Computed values

CsNaPbF<sub>6</sub> (P312, trigonal) | r²SCAN-L | calculated largest eigenvalue gap in the neighborhood of the Fermi level: 4.094 eV | calculated highest occupied to lowest unoccupied eigenvalue gap: 4.094 eV
TiSi<sub>3</sub>C<sub>4</sub> (Amm2, orthorhombic), vanadium substitutional on Ti, 1 out of 6 | r2SCAN meta-GGA | calculated largest eigenvalue gap in the neighborhood of the Fermi level: 1.351 eV | calculated highest occupied to lowest unoccupied eigenvalue gap: 0.099 eV
stannite-type Cu<sub>2</sub>CdSnTe<sub>4</sub> | HSE06 hybrid DFT (remark: doubtful) | calculated largest eigenvalue gap in the neighborhood of the Fermi level: 0.673 eV
CuC<sub>4</sub>N<sub>2</sub>H<sub>4</sub>Cl<sub>2</sub>, 2D sheet | DFT-LDA (remark: doubtful) | calculated largest eigenvalue gap in the neighborhood of the Fermi level: 0.416 eV
Na<sub>4</sub>RuH<sub>6</sub> (R-3c, rhombohedral) | r2SCAN meta-GGA | calculated largest eigenvalue gap in the neighborhood of the Fermi level: 2.396 eV | calculated highest occupied to lowest unoccupied eigenvalue gap: 2.396 eV
AgHS (Ama2, orthorhombic) | r²SCAN+D3(BJ)-ATM | calculated largest eigenvalue gap in the neighborhood of the Fermi level: 1.471 eV | calculated highest occupied to lowest unoccupied eigenvalue gap: 1.471 eV
CdZnGeO<sub>4</sub> (Imma, orthorhombic), Sb<sub>Zn</sub> center, 1 out of 4 | DFT-LDA | calculated largest eigenvalue gap in the neighborhood of the Fermi level: 0.782 eV | calculated highest occupied to lowest unoccupied eigenvalue gap: 0.000 eV
ZrVSi<sub>2</sub>O<sub>7</sub> (C2, monoclinic) | HSE06 hybrid DFT | calculated largest eigenvalue gap in the neighborhood of the Fermi level: 2.526 eV | calculated highest occupied to lowest unoccupied eigenvalue gap: 2.526 eV | max. atomic spin moment m<sub>s</sub>: 2.639 Bohr magnetons